## CoNiB2 in Amm2, at 4 GPa
BEEF-vdW results
atomic volume: 7.9 Å3/atom

## Na4NbO12Ta3 in Im-3m
LDA results
theoretical E_gap: 2.00 eV

## SnTe5Zn4 in R-3m
rev-vdW-DF2 results
atomic volume: 25.9 Å3/atom

## B6Hf2Y in P6/mmm
r²SCAN results
theoretical density: 8.936 g cm⁻³
nearest-neighbor distance averaged over all atoms: 2.047 Å
length of lattice vector a: 5.527 Å
unit-cell edge length c: 3.588 Å
avg. NN distance at the Y site (12 neighbors): 2.592 Å

## HgS2SeTeZn3 in Pmm2
r²SCAN results
heat of formation: -0.66 eV atom⁻¹

## 1T-SiTe2, (0001) in-plane biaxial strain of +2.4%, no out-of-plane cell relaxation
r2SCAN+rVV10 results
theoretical E_gap: 0.00 eV

## InN4Sc2Y in I4/mmm, under uniaxial strain of +1% in the [110] direction
PBEsol on HSE06 bands + spin-orbit coupling results
remark: doubtful
electron mobility μ_e at 300 K averaged over directions normal to the stress axis: 176.1 cm² V⁻¹ s⁻¹

## Al3CuIr4 in P4/mmm
MACE-MPA-0 (machine-learned potential) results
Hill shear modulus: 111.5 GPa
VRH-averaged elastic modulus E: 291.9 GPa
second-order elastic constant C11: 367.7 GPa
second-order elastic constant C12: 203.7 GPa
second-order elastic constant C13: 198.0 GPa
second-order elastic constant C33: 362.1 GPa

## SrAuBi in I41md
PBEsol results
remark: without LO-TO splitting
highest Γ-point phonon frequency: 139 cm⁻¹

## GeLiPdY in F-43m
r²SCAN results
electron band mass: 0.37 m0

## CdPt2Si2 in C2/m
HSE06 results
heat of formation: -0.60 eV atom⁻¹

## BaCaS2 in R-3m, (0001) biaxial strain, ε = -0.8%
PBEsol results
theoretical E_gap: 1.92 eV

## AgPd3Pt5 in Imm2
r²SCAN results
theoretical density: 16.92 g cm⁻³
nearest-neighbor distance averaged over all atoms: 2.774 Å
length of lattice vector a: 3.945 Å
lattice parameter b: 8.359 Å
unit-cell edge length c: 8.348 Å
mean nearest-neighbour (NN) distance of platinum for a coordination number of 12: 2.785 Å

## BiGaO3 in Pcca
PBEsol results
remark: without LO-TO splitting
highest Γ-point phonon frequency: 704 cm⁻¹

## HfMoN2Zr in R3m
r2SCAN+SOC results
atomic volume: 13.0 Å3/atom

## C2O4Si in C2/c
rev-vdW-DF2 results
remark: doubtful
electron band mass: 3.12 m0

## Al2B3N5 in I-4m2, at 4 GPa
r²SCAN results
dilatation ΔV/V: -1.313 %

## BaLa4O10SrZn2 in I422
PBEsol+D3(BJ) results
remark: doubtful: it includes the strain energy of another functional's geometry
heat of formation: -2.97 eV atom⁻¹

## Nb6PtRh in Pm-3
r²SCAN results
B_0: 216 GPa

## C3NbVW in I4mm, +1.5% uniaxial deformation along [100], cell otherwise fixed
SCAN+rVV10 results
theoretical E_gap: 0.00 eV

## Br2Cl4Cs2Th in C2/m
r²SCAN results
mean Br NN distance: 2.858 Å

## BaPtO3 in Cmcm
SevenNet-l3i5 (machine-learned potential) results
heat of formation: -1.38 eV atom⁻¹

## AgIrTi4 in P4/mmm, at 8 GPa
HSE06 results
atomic volume: 15.5 Å3/atom

## WAl5 in R32, +2.4% uniaxial strain along [1-100]
PET-MAD-S 1.6 (machine-learned potential) results
remark: without LO-TO splitting
highest Γ-point phonon frequency: 392 cm⁻¹

## AsLaO6Pt in P312
PBEsol results
second-order elastic constant C13: 109.9 GPa
second-order elastic constant C33: 193.7 GPa
second-order elastic constant C44: 60.97 GPa
Hill-averaged Poisson ratio: 0.343
isotropic aggregate V_P: 5.729 km s⁻¹
isotropic aggregate V_S: 2.800 km s⁻¹

## MgSe2Zn in R-3m, (0001) in-plane biaxial strain of +2%, no out-of-plane cell relaxation
PBEsol results
theoretical E_gap: 0.26 eV

## BIn2N2P in Imm2
r²SCAN results
theoretical E_g (direct): 0.239 eV

## MgPd3Sc2 in P4/mmm, at 5 GPa
PBEsol results
remark: doubtful
density of states N(E) averaged over approximately E_F ± 0.2 eV: 0.479 states/eV per atom

## RbSc2Cl7 in Cmmm, +3% biaxial strain in the (001) plane, other dimensions held
r²SCAN results
total energy per atom referenced to zero strain: 14.29 meV/atom
average of the two in-plane principal stresses (tension taken as positive): 2.670 GPa

## Cl5ORb2W in I4mm, under uniaxial strain of +1.5% in the [001] direction
PET-OMat-S (machine-learned potential) results
lowest ω_opt(Γ) (< 0 if imaginary): -32.43 cm⁻¹

## La2MgSc in Pmm2
HSE06 results
atomic volume: 30.8 Å3/atom

## chalcopyrite As2SnZn in I-42d, (001) in-plane biaxial strain of +1%, no out-of-plane cell relaxation
HSE06 results
nearest-neighbor distance averaged over all atoms: 2.536 Å
shortest Sn–X distance (X in the first shell): 2.632 Å
longest Sn–neighbour distance in the first coordination sphere: 2.632 Å